Computed values

reaction InCl$_2$(PH$_3$)(g) + e⁻ → InCl$_2$⁺(g) + PH$_3$(g) + 2e⁻ by CCSD(T)//ωB97X-D3(BJ) (remark: not checked against measurements) => thermochemical threshold energy at 0 K 8.55 eV
gas-phase dissociative electron attachment e⁻ + AlH(SMe) → AlH + SMe⁻ by r2SCAN-D4//ωB97X-D3(BJ) (remark: not checked against measurements) => thermochemical threshold energy at 0 K 0.96 eV
the gas-phase dissociative ionization e⁻ + Hf(NH2)(NMe2)2 → Hf(NH2)(NMe2) + NMe2⁺ + 2 e⁻ by PBE0-D3(BJ)//ωB97X-D3(BJ) (remark: not checked against measurements; a ground state's spin is unsure; the ion is taken intact, though it has a lower isomer) => thermochemical threshold energy at 0 K 12.50 eV
dissociative ionization of gaseous IrBr(CO)$_2$ by electron impact to give IrBr(CO) + CO⁺ + 2 e⁻ by ωB97M-V//ωB97X-D3(BJ) (remark: not checked against measurements; includes a large, rough spin-orbit shift) => thermochemical threshold energy at 0 K 16.45 eV